DFT results

With r2SCAN on HSE06 geometries, we obtain for Ag_{i} in monoclinic HfO2 (P21/c, no. 14) (charge +2, spin 1/2, about Ci symmetry, nucleus: Hf with 7 O at 2.02 to 2.31 Å, 3.31 Å from the atom with the most spin, mean of 2 alike) (remark: hardly checked against measurements for such a metal; the isotropic part lacks core polarization) a Hf-177 isotropic HFCC of -4.30 MHz and a ¹⁷⁷Hf dipolar HFC A_dip (A∥ = A_iso + 2A_dip) of -0.14 MHz.